TaMoN in P4/nmm, (101) surface, 8.6 Å film | HSE06 | computed VBM–CBM gap: 0.0 eV
PtCuSr₃O₆ in C2/c, substitutional Sb impurity at the Pt site (Sb_Pt), 1/4 substitution | LDA+U (remark: not the ground state) | total spin moment m_s of the cell: 3 μB | largest atomic spin magnetic moment: 0.531 μB
LiCs₂PO₄ in Cmc2₁, neutral Li-site vacancy (V_Li), 32-atom host supercell, chemical potentials taken from the elemental phases | SevenNet-l3i5+D3(BJ) (machine-learned potential) | E_form: 4.1 eV
Ga₃Ti₂ in P4/m | PBEsol | computed VBM–CBM gap: 0.0 eV
Al₅InP₆ in C222, substitutional Si impurity at the P site (Si_P) (next to 3 Al and 1 In), 1/12 substitution | PET-OMat-S+D3(BJ) (machine-learned potential) | substitutional energy: 2.2 eV
SnCdAg₂S₄ in Pm, neutral Ag interstitial (Agᵢ), 32-atom simulation cell | HSE06 | computed largest spacing between adjacent energy levels near the Fermi level: 0.234 eV | computed energy gap between occupied and unoccupied states: 0.000 eV
Ba2CoReO6 in Fm-3m | PBEsol+U (remark: not the ground state) | largest atomic spin magnetic moment: 2.213 μB
beryllium carbide in Fm3̄m | PBEsol | hole effective mass (harmonic mean over directions): 0.295 m0 | Voigt–Reuss–Hill shear modulus: 236.9 GPa | Young's modulus E in the Hill approximation: 513.7 GPa | elastic stiffness c11: 580.5 GPa | elastic stiffness c12: 18.44 GPa | elastic stiffness c44: 211.4 GPa; vs experimental value: Young's modulus = 314.4 GPa (CaF2 type)
BaRhIrSn2 in I-4m2 | r2SCAN | enthalpy of formation: -0.6 eV per atom
(100)-oriented ZrNi₂Ge₂ surface in P4/nmm, 7.6 Å thin film | r²SCAN+rVV10 | surface formation energy: 1.9 J/m^2
InAl₃Rh₂Ir₂Fe₄Hf₄ in Fmm2 | PET-OMat-S (machine-learned potential) | enthalpy of formation: -0.6 eV per atom
Hf3Ta2NbC6 in P-1, B substituting for C (next to 3 Hf, 2 Nb and 1 Ta), 1 in 12 | r2SCAN | substitutional energy: 0.6 eV
(010)-oriented Rh₂Sc₇Se₂ surface in Imm2, 14.0 Å thin film | vdW-DF3-opt2 | density of states within about 0.2 eV of the Fermi energy: 1.009 states/eV per atom
Sb₄SiSe₇S in R3m | PBEsol | enthalpy of formation: -0.3 eV per atom
CuAu₃Pd₂ in C2/m, substitutional Ag impurity at the Pd site (Ag_Pd) (site 1 of 3), 1/12 substitution | vdW-DF-cx | density of states within about 0.4 eV of the Fermi energy: 0.402 states/eV per atom
BiSbSe₂Te in P1̄, substitutional I impurity at the Se site (I_Se) (next to 2 Bi and 1 Sb), 1/12 substitution | PBEsol+D3(BJ) (remark: doubtful: it includes the strain energy of another functional's geometry) | substitutional energy: -0.2 eV
Mo₃Ta₂S₁₀, neutral antisite Mo on the Ta sublattice (Mo_Ta) (site 2 of 2) in a sheet, 30-atom host supercell, chemical potentials taken from the elemental phases | HSE06 (remark: doubtful: it includes the strain energy of another functional's geometry) | E_form: 0.7 eV
(101)-oriented AlNiScN surface in P4/nmm, 9.4 Å thin film | PBEsol | work function Φ: 3.7 eV
CoPTe in Pca21, (100) surface, 11.6 Å film | mBEEF (remark: doubtful: it includes the strain energy of another functional's geometry) | surface formation energy: 0.8 J/m^2
Mo₄Se₃Te₅ in Pm, substitutional S impurity at the Se site (S_Se) (site 1 of 3), 1/6 substitution | r²SCAN+rVV10 | substitutional energy: -0.3 eV
AuYO in P4/nmm | r2SCAN | computed energy gap between occupied and unoccupied states: 0.000 eV
(110)-oriented Cs₂GeBr₆ surface in Fm3̄m, 3.8 Å thin film | PBEsol | ionization potential (IP): 6.2 eV
(112̄0)-oriented AuLiC₂ surface in P6̄m2, 13.1 Å thin film | HSE06 | mean nearest-neighbour (NN) spacing: 1.676 Å | film thickness (nucleus to nucleus): 11.70 Å | separation of the closest pair of atoms: 1.234 Å
SnZn₅Y₆ in Immm, neutral Y-site vacancy (V_Y) (next to 2 Sn, 6 Y and 6 Zn), 24-atom host supercell, chemical potentials taken from the elemental phases | PET-MAD-S 1.6 (machine-learned potential) | E_form: 2.1 eV
SnTiHf₂S₈ in C2/m, isolated sheet, 1L nanosheet | rVV10 | enthalpy of formation: -1.2 eV per atom
(100)-oriented InPd₂Ti₂ surface in P4/mbm, 11.0 Å thin film | PBEsol | work function Φ: 3.9 eV
(010)-oriented U₂SbAsSe₂ surface in P2₁/m, 6.0 Å thin film | LDA | density of states within about 0.2 eV of the Fermi energy: 2.614 states/eV per atom | spin polarisation near the Fermi level: 95.71 % | largest atomic spin magnetic moment: 2.139 μB
OsSbTe in P21/c | r2SCAN | V/N: 22 Å3/atom
tetragonal scheelite BVO | evGW0@r²SCAN | computed largest spacing between adjacent energy levels near the Fermi level: 3.855 eV | computed energy gap between occupied and unoccupied states: 3.855 eV
Y2CrCo2Al in C2/m | PET-OMat-S (machine-learned potential) | enthalpy of formation: -0.1 eV per atom
(101)-oriented Sn₂V surface in I4/mcm, 8.3 Å thin film | SevenNet-0 (machine-learned potential) | surface formation energy: 0.7 J/m^2
(010)-oriented TlNa₄I₅ surface in Immm, 13.2 Å thin film | WC (remark: doubtful: it includes the strain energy of another functional's geometry) | surface formation energy: 0.1 J/m^2